* ZrTi2N3 in I4/mmm, -2.25% uniaxial strain along [110]: WC density of states within about 0.2 eV of the Fermi level 0.383 states/eV per atom
* Nb1 Re1 S4 in R3m: optB88-vdW density of states within about 0.2 eV of the Fermi level 0.671 states/eV per atom
* Al1 Cd1 H5 in Immm: optB88-vdW density of states within about 0.2 eV of the Fermi level 0.015 states/eV per atom
* Al1 Pt1 Rh1 Ru1 in F-43m, keeping the RuPtNiAl lattice: rVV10 (remark: doubtful: the average over energy may be far from the value at the Fermi level itself, and can even change the other way) density of states within about 0.2 eV of the Fermi level 1.457 states/eV per atom
* PtAgCuAl in Pmmm: r²SCAN density of states within about 0.2 eV of the Fermi level 0.339 states/eV per atom, mean Fermi velocity 7.815 10⁵ m/s
* Au1 Pd2 Pt1 Zn1 in Cmcm: r²SCAN density of states within about 0.2 eV of the Fermi level 0.554 states/eV per atom
* ScZrBi in P4/nmm: WC density of states within about 0.2 eV of the Fermi level 0.934 states/eV per atom
* SRO (SrRuO3) in Imma: vdW-DF-C09 density of states within about 0.2 eV of the Fermi level 0.518 states/eV per atom, spin polarisation near the Fermi level -17.11 %, largest spin moment on one atom 1.176 μB [experiment: SrRuO3 (perovskite, Pnma): ordered moment 1.4 μB (for Ru, neutron diffraction)]
* Ba1 In4 Sb2 in C2/m, sheared by +0.75% between the [001] and [010] axes: HSE06 density of states within about 0.2 eV of the Fermi level 0.234 states/eV per atom
* scandium antimonide (ScSb) in P6_3/mmc: WC density of states within about 0.2 eV of the Fermi level 0.241 states/eV per atom, mean Fermi velocity 4.820 10⁵ m/s
* Bi4 Cd5 Sr1 in P-3m1, under uniaxial strain of +1% in the [11-20] direction: vdW-DF density of states within about 0.2 eV of the Fermi level 0.268 states/eV per atom
* Ir2PtAl3 in P4/mmm: TPSS density of states within about 0.2 eV of the Fermi level 0.207 states/eV per atom
* MAX-phase V2GaC: rev-vdW-DF2 density of states within about 0.2 eV of the Fermi level 0.585 states/eV per atom
* titanium diboride (TiB2) in P6/mmm, keeping the CrB2 lattice: TM density of states within about 0.2 eV of the Fermi level 0.105 states/eV per atom
* YPd2Al in P63/mmc: HSE06 density of states within about 0.2 eV of the Fermi level 0.460 states/eV per atom
* Ge2 Mo3 V3 in Pmm2, keeping the V3Cr3Ge2 lattice: PBEsol density of states within about 0.2 eV of the Fermi level 0.350 states/eV per atom
* UPdAu4 in F-43m: LDA density of states within about 0.2 eV of the Fermi level 3.068 states/eV per atom
* Nb8Re in I4/mmm: PBEsol density of states within about 0.2 eV of the Fermi level 1.091 states/eV per atom, shear modulus (Hill average) 38.94 GPa, Young's modulus (Hill average) 109.7 GPa, elastic constant C11 292.3 GPa, elastic constant C12 143.4 GPa, elastic constant C13 159.8 GPa
* Ni1 Pd1 Sn6 in P-1: PBEsol density of states within about 0.2 eV of the Fermi level 0.470 states/eV per atom
* Cu2ZnSnSTe3 in Cm: PBEsol density of states within about 0.2 eV of the Fermi level 0.086 states/eV per atom
* Al2 Cu1 Ni3 in P3m1, +2.4% biaxial strain in (11-20), no Poisson relaxation: HISS density of states within about 0.2 eV of the Fermi level 0.368 states/eV per atom, energy relative to the unstrained cell 14.43 meV/atom, mean in-plane stress, positive in tension 7.526 GPa
* Co4 Ta5 W1 in P4/mmm, at 3 GPa: r²SCAN density of states within about 0.2 eV of the Fermi level 1.025 states/eV per atom
* Al1 B2 In1 P4 in P3m1, -4.5% biaxial strain parallel to (0001): SCAN+rVV10 density of states within about 0.2 eV of the Fermi level 0.238 states/eV per atom, energy relative to the unstrained cell 48.50 meV/atom, mean in-plane stress, positive in tension -10.46 GPa
* Bi1 Sb1 W1 in I4/mmm, under uniaxial strain of +1.6% in the [001] direction: vdW-DF-C09 density of states within about 0.2 eV of the Fermi level 0.438 states/eV per atom